| formula | symmetry | system | functional | result |
|---|---|---|---|---|
| Au$_2$Cu$_2$SnSb | I4mm, tetragonal | - | MACE-MPA-0 (machine-learned potential) | lowest optical-branch frequency at the BZ center (negative for an imaginary mode) 28.42 cm⁻¹ |
| LuScIn$_4$S$_8$ | C2/m, monoclinic | -3% (010) biaxial strain | DFT-r2SCAN | distance from S to its farthest first-shell neighbor 2.664 Å; out-of-plane strain ε$_⊥$ for the (010) orientation 3.879 % |